HSE06 predicts that KZnP in P4/nmm has a calculated minimum vertical band gap of 1.038 eV.
PBEsol predicts that RbNa2Sc3S6 in Cm, monoclinic has a calculated minimum vertical band gap of 2.205 eV.
LDA gives CaMg5P4 in P-3m1 a calculated minimum vertical band gap of 2.026 eV.
r2SCAN predicts that ZnSiP2 in Pna21 has a calculated minimum vertical band gap of 1.752 eV. Experiment gives ZnSiP2 (I-42d) a smallest direct gap of 3.03 eV (80 K, thermoreflection).